Computed values

According to PBEsol, AgPdGa (P-6m2) (remark: without LO-TO splitting) has a maximum zone-center phonon frequency (no LO-TO splitting) of 220 cm⁻¹. According to PBEsol, Ti4PtLi (P4/mmm) (-2.4% (110) biaxial strain, out-of-plane dimension fixed) (remark: without LO-TO splitting) has a maximum zone-center phonon frequency (no LO-TO splitting) of 430 cm⁻¹. According to SevenNet-l3i5 (machine-learned potential), PdCuSb2 (P-3m1) (remark: without LO-TO splitting) has a maximum zone-center phonon frequency (no LO-TO splitting) of 193 cm⁻¹. According to PBEsol, Ni3PdIn8 (Pm-3m) (remark: without LO-TO splitting) has a maximum zone-center phonon frequency (no LO-TO splitting) of 194 cm⁻¹. According to PBEsol, Ruddlesden-Popper dibarium stannate (+3% uniaxial deformation along [100]) (remark: without LO-TO splitting) has a maximum zone-center phonon frequency (no LO-TO splitting) of 618 cm⁻¹. According to PBEsol, Sr2CuZn (R3m) (+3.6% uniaxial deformation along [11-20]) (remark: without LO-TO splitting) has a maximum zone-center phonon frequency (no LO-TO splitting) of 177 cm⁻¹. According to HSE06, CdMgSe2 (Pmc21) (remark: without LO-TO splitting) has a maximum zone-center phonon frequency (no LO-TO splitting) of 285 cm⁻¹. At the r²SCAN level, MgHfPtZn (F-43m) (at 5 gigapascals) (remark: without LO-TO splitting) shows a maximum zone-center phonon frequency (no LO-TO splitting) of 287 cm⁻¹.